Calculated properties

Compound, Symmetry, Method, net magnetic moment μ [μB per atom]
Ra11Bi10, Immm, r2SCAN+rVV10, 0.0
witherite (barium carbonate), #62, HSE06, 0.0